Simulation summary

formula & space group & method & bulk modulus [GPa] \\
\hline
low-temperature Mn4Al11 & - & r2SCAN meta-GGA & 93 \\
TbFe4Al8 & I4/mmm & r2SCAN meta-GGA & 119 \\
Tb4PtZn3 & P4/mmm & r2SCAN meta-GGA & 75 \\
Ho2Co12Si7 & P-6 & r2SCAN meta-GGA & 178 \\